Pd₃Au₈ [C2/m, No. 12], (100) surface plane, 8.6 Å thick layer; DFT-r2SCAN; mean nearest-neighbour distance 2.789 Å; distance between the top and bottom atomic planes of the slab 7.839 Å; smallest interatomic separation 2.742 Å
W₂Mo₂RuRhCo₁₀ [Imm2, No. 44]; vdW-DF2; mean density of states in a window of roughly ±0.4 eV centred on EF 0.883 states/eV per atom; spin polarisation of the electronic states near the Fermi level -0.45 %; largest atomic spin magnetic moment 0.348 μ_B
Zn2Ge3O8, (100) film, about 10 Å thick (on the ordered crystal's own axes), with Mg for the outermost Zn; DFT-r2SCAN; E_vac − E_VBM 5.45 eV
Ta2NbRu3 [P4/mmm], (110) surface, 4.3 Å film; DFT-PBEsol; surface energy σ 2.59 J m-2
ScMn₃S₄ [Pm3̄m, No. 221]; PET-OMat-S (machine-learned potential) (remark: not the ground state); G_VRH 43.75 GPa; modulus of elasticity (Hill average) 109.1 GPa; Γ-point frequency of the computational cell's topmost phonon branch 310.5 cm-1; mixing energy relative to ScS and MnS in the Fm3̄m structure -30.72 meV/atom; Poisson's ratio from the Hill-averaged bulk and shear moduli 0.246; longitudinal acoustic velocity (polycrystalline average) 5.630 km s⁻¹
ZrGe₂O₆ [P3̄1m, No. 162], (101̄1) surface plane, 12.4 Å thick layer; r2SCAN+rVV10; E_vac − E_VBM 7.40 eV
Mg₂CdHf₃N₆ [P31m, No. 157]; DFT-HSE06; me* 0.73 m_0
NbMn₂ [P6₃/mmc, No. 194], (101̄0) surface plane, 4.1 Å thick layer; DFT-PBEsol; work function φ 4.20 eV
YScAl2N4 [C2/m], neutral N vacancy (next to 3 Al, 2 Sc and 1 Y), 32-atom cell, from the pure elements; DFT-PBEsol; E_form 3.63 eV
Sb₂Ga₂STeSe₄ [Cm, No. 8]; PET-MAD-S 1.6 (machine-learned potential) (remark: doubtful: it includes the strain energy of another functional's geometry); enthalpy of formation -0.36 eV/atom
Sc₆InAlN₈ [P4̄2m, No. 111], neutral Sc vacancy defect (Vac_Sc) (site 3 of 3), vs. pure elements, 32 atoms/cell; LAK (remark: doubtful: it includes the strain energy of another functional's geometry); E_form 10.88 eV
CoNbGe2 [P4/nmm], (101) surface, 13.5 Å film; BEEF-vdW; mean density of states in a window of roughly ±0.2 eV centred on EF 0.607 states/eV per atom
Cd4Hg2S5Se [P3m1]; DFT (LDA); calculated energy gap between occupied and unoccupied states 0.064 eV
Sc₂CrH₆ [Fm3̄m, No. 225], (111) surface plane, 3.7 Å thick layer; DFT-HSE06; calculated electronic band gap 1.49 eV
Ni₄Al, (001) surface slab, about 7 Å thick, with gallium in place of the outermost aluminum; DFT-r2SCAN (remark: doubtful: the cells may be in different spin or electronic states, so their differences needn't come from the stated change); magnetization M 0.37 μB/atom
anatase TiO₂, Sc at the Ti position (Sc_Ti), substituted fraction x = 1/10; DFT-r2SCAN; cell length a 3.805 Å; c 9.616 Å; mean dopant-site bond length (CN = 6) 2.067 Å; atomic volume change ΔΩ/Ω0 1.802 %